- Pt$_2$Nb$_3$Hf$_3$ (space group Pmm2, no. 25), -1.5% uniaxial strain along [010]: rev-vdW-DF2 density of states within about 0.2 eV of the Fermi level 0.649 states/eV per atom
- Ru$_3$Cd$_2$O$_8$ (space group C2/m, no. 12): DFT-r2SCAN density of states within about 0.4 eV of the Fermi level 0.335 states/eV per atom, spin polarisation near the Fermi level -58.29 %, largest spin moment on one atom 1.283 μB
- IrCr$_3$ (space group Pm$\bar{3}$n, no. 223): PBEsol+DMFT largest lasting moment of a d shell in the paramagnet 0.453 μB, largest instantaneous moment of a d shell 2.054 μB, mass enhancement of the quasiparticles 1.422
- CaGeSeO$_6$ (space group P312, no. 149): DD-PBE0 calculated smallest direct gap 6.012 eV
- Cd$_{12}$MgGd$_3$ (space group P$\bar{6}$m2, no. 187): PET-OMat-S (machine-learned potential) volume 24.1 Å³ per atom
- Pd$_2$LaSbAs (space group P4/nmm, no. 129): DFT-HSE06 volume 21.1 Å³ per atom
- Co$_7$Mo (space group P$\bar{6}$m2, no. 187): DFT-PBEsol density of states within about 0.2 eV of the Fermi level 0.925 states/eV per atom, spin polarisation near the Fermi level -30.68 %, largest spin moment on one atom 1.543 μB, magnetocrystalline anisotropy (positive for an easy axis) -0.012 meV/atom, magnetocrystalline anisotropy per volume (positive for an easy axis) -0.173 MJ/m³, orbital moment of the most magnetic element 0.041 μB
- C$_2$H$_6$Br$_5$SeTa (space group Cmc2$_1$, no. 36), +1.6% biaxial strain in the (100) plane, other dimensions held: HSE06+D3(BJ) calculated band gap 2.95 eV
- AgH2OCl (space group Pmma), -1% biaxial strain in the (001) plane: DFT-r2SCAN onset of strong absorption (10 per μm) 4.410 eV, reflectance at 589 nm 9.271 %, refractive index at 589 nm 1.876, extinction coefficient at 589 nm 0.002, refractive index at 193 nm 1.971, extinction coefficient at 193 nm 0.560
- ZnBa$_2$SeO$_6$ (space group R$\bar{3}$m, no. 166): PET-MAD-S 1.6 (machine-learned potential) lowest optical phonon at the zone centre (negative if imaginary) 60.32 cm⁻¹
- T′-phase lanthanum cuprate, +2.4% shear strain between [100] and [001]: DFT-PBEsol density of states within about 0.2 eV of the Fermi level 0.120 states/eV per atom, energy relative to the unstrained cell 1.207 meV/atom
- rhombohedral S (space group R-3), -0.75% biaxial strain in the (11-20) plane: HSE06+D3 calculated band gap 3.39 eV [experiment: unstrained S (Fddd): band gap 2.6 eV (300 K)]
- Rh$_6$YGe$_4$ (space group P$\bar{6}$m2, no. 187): SevenNet-0 (machine-learned potential) bulk modulus 174 GPa
- calcium sulfate (space group I4$_1$/a, no. 88): HSE06@PBE calculated smallest direct gap 8.492 eV
- AuCs$_2$H$_5$ (space group I4mm, no. 107), -3% biaxial strain in the (001) plane: DFT-HSE06 calculated smallest direct gap 2.246 eV, hole mass (harmonic mean over directions) 1.325 m_e, energy relative to the unstrained cell 2.406 meV/atom, mean in-plane stress, positive in tension -0.556 GPa
- ordered MgHf$_{0.5}$Zr$_{0.5}$Sb$_2$ (space group P2/m, no. 10): DFT-PBEsol volume 24.9 Å³ per atom